Cl1 N1 Pb1 Zn1 in P3m1, #156, +3% (0001) biaxial strain
functional: HSE06@PBE
calculated E_g (direct): 2.694 eV